Simulation summary

Ni2CeMgP2 [P-3m1] / GGA-PBEsol / B_0: 105 GPa